Crystal	System	Functional	Remark	Core-level Ag 3d5/2 binding energy (from the Fermi level, calibrated to one measured line) [eV]	Core-level Ag 3d5/2 binding-energy shift (relative to the substrate's own line) [eV]
bare Ag(111) surface	surface Ag atom (bonded to 2 H and 9 Ag; 0.1 Å above the adsorbate-free surface's top heavy atom) beside the adsorbed product of the step H2 → H* + H* (H2 dissociates at a bond to H), coverage 0.87 per nm²	PBEsol ΔSCF on r²SCAN+rVV10 geometries	the product may have lower forms	368.43	0.11